Simulation summary

tetragonal Cd$_{4}$S$_{2}$SeTe (I$\bar{4}$2m) was studied in r²SCAN+rVV10, where its O$_{2}$ mass uptake (step 1) equals 17.8 %.
Within r²SCAN+rVV10, CuAlTeS (I212121) is found to have an O$_{2}$ mass uptake (step 1) of 1.3 %.
tetragonal Sc$_{2}$SeSi (I4$_{1}$/amd) was studied in r²SCAN+rVV10, where its O$_{2}$ mass uptake (step 1) equals 2.0 %.